Calculated properties

| Formula | Symmetry | Case | Theory | Remark | Result |
|---|---|---|---|---|---|
| Fe5Co3B4 | Cm, #8 | manganese replacing iron (site 4 of 5), 1 of 15 replaced | HSE | - | density of states within about 0.4 eV of the Fermi energy 0.287 states/eV per atom; spin polarization near the Fermi level -17.99 %; total spin moment ms of the cell 53.96 μB; maximum local spin moment 3.226 μB |
| Ti3In3Al2 | - | (10-10)-oriented slab, thickness t ≈ 13 Å (ordered-cell indices), Sn substitution at the outermost Al sites | GGA-PBEsol | - | calculated VBM–CBM gap 0.0 eV |
| MgAl2GeN4(100) slab | I-42m, #121 | d_slab = 11.3 Å | r²SCAN | - | mean nearest-neighbour (NN) spacing 1.857 Å; z_max − z_min of the slab's atomic positions 11.09 Å; shortest interatomic contact 1.747 Å |
| Pt4Pd3 | Immm, #71 | - | MACE-MPA-0 (machine-learned potential) | - | lowest zone-center optical phonon frequency (negative if imaginary) 44.46 cm⁻¹ |
| La2Ni2Ag(101) slab | P4/mbm, #127 | d_slab = 10.1 Å | HSE | doubtful: it includes the strain energy of another functional's geometry | surface energy γ 1.1 J/m2 |
| Bi2Te3-type In2Te3 | R-3m, #166 | two-dimensional (2D) nanosheet, 1 layer thick | r²SCAN+D3(BJ) | - | mean nearest-neighbour (NN) spacing 2.923 Å; thickness t measured between outermost atomic centres 6.995 Å; cell parameter a 4.227 Å |
| Rb2O | - | (10-10)-oriented slab, approximately 14 Å thick, with K on the outermost Rb sites | GGA-PBEsol | - | mean nearest-neighbour (NN) spacing 2.626 Å; thickness t measured between outermost atomic centres 13.05 Å; substituent–host nearest-neighbor distance in the film 2.494 Å |
| Fe2Co3Ga(10-10) slab | P-3m1, #164 | d_slab = 6.9 Å | GGA-PBEsol | - | surface energy γ 2.7 J/m2 |
| TiIr2Ga | I4/mmm | neutral B interstitial, 32-atom cell, from the pure elements | r²SCAN | - | formation energy E_f 1.9 eV |
| Ca2Pd2Bi | - | (100)-oriented slab, thickness t ≈ 8 Å (ordered-cell indices), Mg substitution at the outermost Ca sites | GGA-PBEsol | - | mean nearest-neighbour (NN) spacing 2.724 Å; thickness t measured between outermost atomic centres 5.993 Å; substituent–host nearest-neighbor distance in the film 2.614 Å |
| Mg2NiO3(11-20) slab | P-3m1, #164 | d_slab = 7.5 Å | HISS | - | calculated VBM–CBM gap 3.3 eV |
| Nb5Ru3(110) slab | P4/mmm, #123 | d_slab = 6.7 Å | WC | - | WF 4.0 eV |